Simulation summary

Formula	Case	Functional	Remark	Result
atomic N adsorbed on hydroxylated monoclinic HfO2(-111), with 2.3 terminal OH, 2.3 bridging OH and 2.3 H2O per nm²	surface coverage 0.76 /nm²	r2SCAN+rVV10	at best metastable, as a reacted form is lower in r2SCAN+rVV10; a bond of the surface opens	slab deformation energy 3.49 eV; interaction energy (E_int) of the distorted fragments, adsorbate and surface -5.01 eV; E_ads,nl (nonlocal dispersion part of the adsorption energy) -0.11 eV; ΔE_ZPE on adsorption 0.11 eV; highest harmonic vibrational frequency of the adsorbate 1179 cm-1
amorphous SiO2 with 4.1 F per nm², with adsorbed HCOOH	0.69 intact molecules per nm²	r2SCAN+rVV10	one small patch, and a learned potential made the glass; the surface is metastable, as it has a lower form	slab deformation energy 0.09 eV; adsorbate distortion energy 0.01 eV; interaction energy (E_int) of the distorted fragments, adsorbate and surface -0.61 eV; E_ads,nl (nonlocal dispersion part of the adsorption energy) -0.31 eV; ΔE_ZPE on adsorption 0.05 eV; highest harmonic vibrational frequency of the adsorbate 3560 cm-1